First-principles data

Formula & experiment & Method & Remark & Result \\
\hline
amorphous La$_{0.9}$Lu$_{0.1}$O$_{0.91}$N$_{0.39}$–GaP interface & - & DFT (r2SCAN) & a learned potential made the glass; this method failed its lab check & mass density of the insulator 6.116 g/cm³; insulator's high-frequency relative permittivity ε$_{∞}$ 4.983 \\
F$\bar{4}$3m GaAs(110)/Fd$\bar{3}$m Si(110) heterostructure & the interface of Si with GaAs: valence band offset 0.05 eV (in size, (110) face, amorphous Si on GaAs(110), photoemission) & r2SCAN+rVV10 with dielectric-dependent hybrid r2SCAN band edges & - & valence-band edge of the film above that of the substrate 0.04 eV \\